{"compound": "TlGdP₄O₁₂", "space_group": "C2/c", "method": "r2SCAN", "spontaneous magnetization [T]": 0.33}
{"compound": "Fe4Rh5", "space_group": "I4/mmm", "method": "r2SCAN", "average Bader volume of Fe [Å³]": 11.2, "average Bader volume of Rh [Å³]": 15.1}